Simulation summary

DFT (PBEsol) run on polar Pca2₁ phase of ZrO2 with 12.5 cat.% In and 12.5 cat.% Nb, at zero stress, one Zr24In4Nb4O64 SQS realization, spatially uniform switching, roles of polar and spacer layers exchanged (remark: not checked against measurements) finished: switching barrier Eb = 36.6 meV per formula unit, energy offset of the reversed-polarization state from the starting state, without dopant migration = 1.0 meV per formula unit, switched charge density along c divided by two (Ps) = 53.5 μC/cm²
r2SCAN meta-GGA run on amorphous multicomponent oxide with In, Ga and Zn cations in a mole ratio of 2:1:2, O atom (bonded to 3 In and 1 Ga; 3.31 Å from the defect) at an O vacancy (charge 0; the missing O was bonded to 1 In and 2 Ga; nearest metals Ga at 1.6 Å, Ga at 1.6 Å, In at 2.7 Å, Ga at 3.2 Å and Zn at 3.3 Å) (remark: not checked against measurements; a learned potential made the glass; with the core hole its sign may differ) finished: initial-state O 1s core-level shift (CLS) from the mean O binding energy in the defect-free film = 0.09 eV, O 1s binding energy shift without final-state effects, relative to the same atom in the absence of the defect = -0.22 eV
transition-state theory on optB88-vdW//r2SCAN+rVV10 run on amorphous HfO2 surface bearing 6.7 OH groups per nm², methoxo(methyl)bis(methylcyclopentadienyl)hafnium adsorbed on a full inhibitor layer of acetic acid (bound by AcOH + OH* → C2H3O2* + H2O; 6.7 per nm²), cell footprint 1.19 nm², gas pressure set to 10 Pa (remark: not checked against measurements; one patch of a glass that a learned potential made; with estimated vibrations) finished: log10 θeq of the intact molecule at 250 °C, neglecting reactions = -4.7
ωB97M-V//PBE0-D3(BJ) run on gas-phase reaction V(NEtMe)4 → VH(NEtMe)3 + MeN=CHMe (remark: not checked against measurements) finished: reaction enthalpy ΔHr at T = 298 K = 168.5 kJ/mol, Gibbs energy change on reaction at 298 K and 1 bar = 114 kJ/mol, Gibbs energy change on reaction at 500 K and 1 bar = 74 kJ/mol, Gibbs energy change on reaction at 700 K and 1 bar = 34 kJ/mol
harmonic transition-state theory on rev-vdW-DF2 run on the reaction CH3NC(CH3)NCH* + O* → CH3NC(CH3)NC* + OH* on Ir(111) (remark: this method missed its lab check on barriers) finished: log10(kf/s⁻¹) at 200 °C, per site at unit coverages = -1.2, log10(kf/s⁻¹) at 300 °C, per site at unit coverages = 1.4, log10(kf/s⁻¹) at 400 °C, per site at unit coverages = 3.2, log10 of the site-normalized backward rate constant in s⁻¹ at unit coverages, 300 °C = 2.5
scalar-relativistic Hartree-Fock run on neutral S atom interacting with a neutral Te atom in vacuum, lowest electronic state found, unrestricted calculation (remark: the basis may hold a barely bound electron too tightly; unlike r2SCAN's) finished: net number of unpaired electrons at 0.4 Å = 2
ωB97M-V//ωB97X-D3(BJ) run on gas-phase dissociative ionization e⁻ + SiCl3(OMe) → SiCl3⁺ + OCH3 + 2 e⁻ (remark: not checked against measurements) finished: thermochemical threshold at 0 K = 12.78 eV
HSE06 hybrid DFT run on near-interface N dangling-bond defect (N bonded to two Si) with additional F in Si4O5N2/Si(001), 3.7 Å into the a-Si4O5N2 from interface 2 (remark: one site in one model; the site was built around H, so may be tight; a lower structure may be missing; not checked against measurements) finished: energy released on binding a free F atom, with the defect in charge state 0 both before and after = 2.82 eV, fluorine binding energy referenced to the free atom for a Fermi level at the silicon valence band edge (positive when bound) = 2.78 eV, binding energy referenced to a single F atom in vacuum (Fermi level midway between the Si VBM and CBM, positive for exothermic binding) = 2.21 eV, fluorine binding energy referenced to the free atom for a Fermi level at the silicon conduction band edge (positive when bound) = 1.65 eV
rev-vdW-DF2 run on (111) face of copper with one magnesium atom incorporated substitutionally in its first atomic layer (remark: this method missed its lab check on pure metals) finished: Mg_Cu defect formation energy with chemical potentials from solid Mg and solid Cu = -0.66 eV, energy of segregation from the corresponding site 4.1 Å deep to this site (negative if favorable) = -0.57 eV
PBEsol ΔSCF on r2SCAN+rVV10 geometries run on clean TiN(100) surface, surface Ti atom (bonded to 5 N, and to C of the adsorbate; 0.1 Å above the adsorbate-free surface's top heavy atom) beside intact adsorbed Mo(CO)6, areal coverage of 0.86 per square nanometer (remark: its lab check passed, but had no case like this) finished: Ti 2p3/2 core-level shift with respect to the substrate line = -0.07 eV
HSE06 hybrid DFT run on Si, point defect Ru_Si, most stable configuration of each charge state finished: Ω_rel at q = 0 = -3.0 Å³, dE_f/dε for biaxial strain in the (001) plane, tension positive, q = 0 = 23 meV/%, dE_f/dε (uniaxial stress ∥ [110], tensile ε > 0, q = 0) = 11 meV/%
scalar-relativistic r2SCAN run on neutral S atom interacting with a neutral Nb atom in vacuum, lowest state found, E(AB) − E(A) − E(B) (remark: not checked against measurements) finished: interatomic potential energy U(r) at r = 0.5 Å = 1226.6 eV, interatomic potential energy U(r) at r = 0.6 Å = 702.2 eV, interatomic potential energy U(r) at r = 0.7 Å = 435.0 eV, interatomic potential energy U(r) at r = 0.8 Å = 278.7 eV, interatomic potential energy U(r) at r = 0.9 Å = 178.5 eV, interatomic potential energy U(r) at r = 1 Å = 113.2 eV
r2SCAN meta-GGA run on amorphous Ga-Zn-O with Ga:Zn = 5:1, O atom (bonded to 3 Ga; 2.51 Å from the defect) at interstitial H (charge -1; as a hydroxyl; nearest metals Zn at 2.4 Å, Ga at 2.4 Å, Ga at 2.9 Å, Ga at 3.1 Å and Ga at 3.6 Å) (remark: such values missed their lab check; a learned potential made the glass; metals trap two of the electrons, and in HSE06 such forms are almost never as stable as charge +1; includes a lasting rearrangement of the glass) finished: electric quadrupole coupling constant C_Q of the O-17 nucleus = 5.39 MHz, ηQ = 0.24
r2SCAN+rVV10 run on adsorbed WCl5 on β-Si3N4(0001) with surface densities of 6.0 nm⁻² OH and 6.0 nm⁻² NH, non-dissociative adsorption, θ = 0.67 nm⁻² (remark: the surface is metastable, as it has a lower form; a bond of the surface opens) finished: surface deformation energy = 2.10 eV, adsorbate deformation energy = 1.05 eV, interaction energy between the distorted adsorbate and distorted surface = -4.86 eV, nonlocal vdW term of the adsorption energy = -0.54 eV, ΔE_ZPE on adsorption = 0.03 eV, highest harmonic wavenumber of the adsorbate = 392 cm⁻¹
r2SCAN on r2SCAN+rVV10 geometries run on a-SiCN:H with 39 at.% H (modeled as Si36N22C28H54), reaction Si-H + HF → Si-F + H2 of one molecule with one Si-H bond, for one typical Si–H bond of length 1.47 Å, with Si bound to 1 H and 3 N and the departing H bound to 1 Si (remark: barely checked against measurements; the glass is a bond-switching model; probably about 0.2 eV too low, to judge by coupled cluster on molecules) finished: ETS (vs. free gas + empty glass) = 1.25 eV, activation energy Ea from the lowest-energy pre-reaction state at the bond = 1.60 eV
HSE06-D3(BJ)//r2SCAN+rVV10 run on 2×1 reconstruction of the clean Si(001) surface, reaction AsH2C(CH3)3(g) → AsHC(CH3)3* + H* (dissociative adsorption; AsHC(CH3)3 goes to the Si atom and H to the Ge atom) at the two atoms of one dimer (bare Si and bare Ge), 2.36 nm² supercell (remark: not checked against measurements) finished: energy of adsorption before reaction, with negative values for bound states = -1.81 eV, E_rxn (product vs. separated reactants) = -2.32 eV
B2GP-PLYP-D3(BJ)//ωB97X-D3(BJ) run on gaseous Si(OMe)3(O2CH), name: (formato)trimethoxysilane (remark: not checked against measurements; the ion is at best metastable) finished: adiabatic EA = -0.49 eV, vertical detachment energy (VDE) of the anion = 1.97 eV
ωB97X-D3(BJ) run on product complex for the gas-phase abstraction reaction TaF5 + SiH3 → TaF4 + SiH3F, calculated as a doublet finished: Ta-F internuclear distance for the bond broken in going from reactants to products = 2.38 angstrom, Mayer bond order of the Ta–F bond broken in the reaction = 0.17, Si–F distance (bond formed in the reaction) = 1.65 angstrom, Mayer bond order of the Si–F bond formed in the reaction = 0.85
optB88-vdW//rev-vdW-DF2 run on *AlF → *Al + *F on the mixed Al/Ir-terminated IrAl(110) surface (remark: the same calculation in rev-vdW-DF2 missed its lab check) finished: transition-state energy relative to the adsorbed reactant = 1.74 eV, apparent activation barrier, referenced to the gas-phase reactant = -1.35 eV
r2SCAN with HSE06 band edges run on ZrSiO4 in I4_1/amd, no. 141, point defect Sn_Zr finished: ZPL energy for hole capture by the -2 charge state = 4.99 eV, dFC (hole capture, initial charge state -2) = 1.07 eV, mean energy of the phonons coupled to hole capture by a centre of charge -2 = 74 meV, HR factor S, lower limit (h⁺ capture, charge state -2) = 14.3, classical NMP hole-capture barrier (initial charge state -2) = 3.61 eV, luminescence band width at 300 K for capture of a hole by the defect with charge -2 = 0.70 eV
RPBE on r2SCAN geometries run on Pd_i in amorphous TiN, starting positions at the largest voids, after relaxation, mean over sites (remark: the same calculation in r2SCAN missed its lab check; a learned potential made the glass; the glass settled further at some sites; single hops understate the barrier to diffusion) finished: lowest barrier for a single hop = 1.98 eV, E_sol(TS) of the lowest-barrier hop, ref. bulk Pd = 2.23 eV
optB88-vdW//rev-vdW-DF2 run on reaction Ru(acac)3(g) + 6 Al(CH3CH(CH2)CH3)3(g) → RuAl6(s) + Hacac(g) + 2 CH3CHCHC(CH3)O(g) + 18 CH3C(CH2)CH3(g) + 11/2 H2(g) + 2 H2O(g), Hacac: acetylacetone (enol), acac: acetylacetonate (remark: this method missed its lab check, putting depositions too far uphill) finished: ZPE-uncorrected reaction energy (electronic energies only) = 10.45 eV, reaction Gibbs energy at 200 °C with all gaseous species at partial pressures of 1 bar = -7.51 eV, reaction Gibbs energy at 300 °C with all gaseous species at partial pressures of 1 bar = -10.79 eV, reaction Gibbs energy at 400 °C with all gaseous species at partial pressures of 1 bar = -14.08 eV
HSE06 on r2SCAN+rVV10 geometries run on w-GaN:Sc with Sc at 16.7% of cation sites, (0001)-oriented film at +1% biaxial strain, single Ga40Sc8N48 special quasirandom structure (remark: this method missed its lab check) finished: calculated VBM–CBM gap (counting any defect levels) = 3.40 eV
r2SCAN + T-matrix and Boltzmann transport run on cubic BAs, point defect Mg_B, q = -1, no scattering by free electrons or holes (remark: this method missed its lab check on dopants that give free carriers) finished: lattice contribution to the thermal conductivity at 300 K with 1 × 10¹⁷ defects per cm³ = 1410 W m-1 K-1, 300 K lattice thermal conductivity at a defect density of 1E18 cm-3 = 1140 W m-1 K-1, phonon contribution to the thermal conductivity at 300 K with 1 × 10¹⁹ defects per cm³ = 475 W m-1 K-1, 300 K lattice thermal conductivity at a defect density of 1E20 cm-3 = 130 W m-1 K-1, kL (300 K, defect conc. 1e21 cm⁻³) = 44.9 W m-1 K-1